Computed values

Crystal & Case & Functional & Remark & Result \\
\hline
the reaction CoH(PF3)3* → CoH(PF3)2* + PF3* on Co/Si-terminated CoSi2(110) & - & rev-vdW-DF2 & this method missed its lab check & reaction barrier measured from the adsorbed reactant 0.81 eV \\
the reaction Ir(EtCp)(cod)* → Ir(cyclo[C(CHCH3)CHCHCHCH])(cod)* + H* on Ir(211) precovered with 7.7 NH per nm² & 1.82 nm² cell, cod: 1,5-cyclooctadiene & optB88-vdW//rev-vdW-DF2 & the same calculation in rev-vdW-DF2 missed its lab check on clean surfaces' barriers; an adsorbed state may be short-lived & reaction barrier measured from the adsorbed reactant 1.54 eV \\
reaction AlH2(Me-amd)* → AlH2* + Me-amd* on Al-terminated NiAl(100) & Me-amd: N,N'-dimethylacetamidinate & RPBE//rev-vdW-DF2 & the barrier may be far too high, as the path may not begin at the reactant's lowest pose & reaction barrier measured from the adsorbed reactant 0.57 eV; E$_a$,app (from the gas-phase reactant) -1.44 eV \\
reaction Mo(PF3)* → Mo* + PF3* on Mo/Si-terminated tetragonal MoSi2(110) & - & RPBE//rev-vdW-DF2 & a ligand is bound by another atom than usual; the saddle has no imaginary mode on a rigid slab & reaction barrier measured from the adsorbed reactant 0.07 eV \\
the reaction CH3CH2OH* → CH3CHOH* + H* on Mo(110) precovered with 2.7 CH2CHCH2 per nm² & 1.12 nm² cell & r2SCAN+rVV10//rev-vdW-DF2 & the same calculation in rev-vdW-DF2 missed its lab check on clean surfaces' barriers & reaction barrier measured from the adsorbed reactant 0.68 eV; reverse activation barrier from the separately adsorbed products 1.08 eV; transition-state energy relative to that on the clean surface, both referenced to the gas phase 0.28 eV \\
reaction AlH(CH3)2* → AlH(CH3)* + CH3* on Al-terminated RuAl(100) precovered with 1.9 tmm per nm² & 1.07 nm² cell, tmm: trimethylenemethane & RPBE//rev-vdW-DF2 & - & reaction barrier measured from the adsorbed reactant 1.07 eV; reverse activation barrier from the separately adsorbed products 0.72 eV; E$_a$,app (from the gas-phase reactant) 0.05 eV; transition-state energy relative to that on the clean surface, both referenced to the gas phase 0.65 eV \\
the reaction Cu(hfac)(vtms)* → Cu(hfac)* + vtms* on Al-terminated θ-CuAl2(001) precovered with 1.6 CH3CH(CH2)CH3 per nm² & 1.83 nm² cell, hfac: hexafluoroacetylacetonate, vtms: vinyltrimethylsilane, SiC5H12 & r2SCAN+rVV10//rev-vdW-DF2 & the same calculation in rev-vdW-DF2 missed its lab check on clean surfaces' barriers; the layer has a lower arrangement that the search missed; the barrier may be too high, as the path starts above the reactants' lowest state; the saddle has no imaginary mode on a rigid slab; the layer rearranges into a lower form than its reference & reaction barrier measured from the adsorbed reactant 0.97 eV; E$_a$,app (from the gas-phase reactant) -2.78 eV \\
fragmentation of surface-bound Mo(NH$_2$)Cl$_5$ into surface-bound MoCl$_5$ and NH$_2$ on the (001) face of beta-Mo$_2$N terminated by molybdenum and nitrogen & - & rev-vdW-DF2 & this method missed its lab check; the path may rise further; only an estimate, as no saddle converged; further bonds break past the saddle & reaction barrier measured from the adsorbed reactant 0.45 eV \\